RPBE//r2SCAN+rVV10 gives the etch step Cl(g) → Cl (on its neighbour Si), with none of the surface's bonds parted (the first reaction of Cl• near the Si-Si back bond of (*Si)2SiCl2; once the site has reacted with 1 HCl) on Si(100)-(2×1), with one H on each dimer atom (1.18 nm² cell) (remark: r2SCAN+rVV10 missed its lab check on barriers; a barrierless path may exist; a structure isn't fully relaxed; another bond may react more easily; its electronic state is in doubt; semilocal DFT tends to lower or remove radicals' barriers; the etchant has already bound at the start; the saddle may be that of another motion) an activation energy referenced to the starting configuration of the path of 0.03 eV.

scalar-relativistic r2SCAN gives an isolated neutral K–Zr atom pair (lowest electronic state found) an energy gap between the two lowest electronic configurations found at 1.3 Å of 0.12 eV, an energy gap between the two lowest electronic configurations found at 1.4 Å of 0.16 eV, an energy gap between the two lowest electronic configurations found at 1.5 Å of 0.39 eV, an energy gap between the two lowest electronic configurations found at 1.6 Å of 0.46 eV, an energy gap between the two lowest electronic configurations found at 1.8 Å of 0.42 eV and an energy gap between the two lowest electronic configurations found at 2 Å of 0.35 eV.

scalar-relativistic r2SCAN predicts that an isolated neutral I–Bi atom pair (lowest electronic state found) has a highest occupied orbital eigenvalue ε_H at 0.9 Å of -2.42 eV, a highest occupied orbital eigenvalue ε_H at 1 Å of -2.74 eV, a highest occupied orbital eigenvalue ε_H at 1.1 Å of -3.02 eV, a highest occupied orbital eigenvalue ε_H at 1.2 Å of -3.28 eV, a highest occupied orbital eigenvalue ε_H at 1.3 Å of -3.50 eV and a highest occupied orbital eigenvalue ε_H at 1.4 Å of -3.67 eV.

LAK on r2SCAN geometries predicts that InP (F-43m) with Mg on 3.7% of the In sites (7.3×10²⁰ cm⁻³) (periodic array of neutral dopants, at the undoped r2SCAN+rVV10 lattice, no spin-orbit coupling) (remark: not checked against measurements) has a penetration of the Fermi level into the valence band of 0.175 eV and a depth of E_F below the CB edge of 1.813 eV.